Calculated properties

OH/NiAl(110), Al/Ni-terminated surface, supercell area of 0.94 nm² by rev-vdW-DF2 (remark: not checked against measurements) -> E_form per adsorbate (mean, 1.1 nm⁻², reference states H2O(g), H2(g)) -0.73 eV
adlayer of Me-amd on Si-terminated IrSi(011) (axes b < a < c), 1.57 nm² cell, Me-amd: N,N'-dimethylacetamidinate by rev-vdW-DF2 (remark: not checked against measurements; a forced packing, past saturation) -> Ē_f per adsorbate (θ = 4.4 nm⁻², zero of energy: CH4(g), NH3(g), H2(g)) 3.58 eV, Ē_f per adsorbate (θ = 5.1 nm⁻², zero of energy: CH4(g), NH3(g), H2(g)) 3.97 eV
Al adatom overlayer on Ru(10-15), supercell area of 1.35 nm² by rev-vdW-DF2 (remark: not checked against measurements; lies above a mixture of thinner and denser layers in rev-vdW-DF2) -> average formation energy per adsorbate at a coverage of 8.9 nm⁻², relative to bulk Al -1.62 eV
adsorbed layer of CH3C on Si-terminated CoSi2(111), supercell area of 1.12 nm² by rev-vdW-DF2 (remark: not checked against measurements; the surface itself rearranges) -> E_form per adsorbate (mean, 3.6 nm⁻², reference states CH4(g), H2(g)) 2.31 eV, E_form per adsorbate (mean, 5.4 nm⁻², reference states CH4(g), H2(g)) 2.30 eV, E_form per adsorbate (mean, 6.3 nm⁻², reference states CH4(g), H2(g)) 2.29 eV, E_form per adsorbate (mean, 7.2 nm⁻², reference states CH4(g), H2(g)) 2.33 eV, E_form per adsorbate (mean, 8.1 nm⁻², reference states CH4(g), H2(g)) 2.33 eV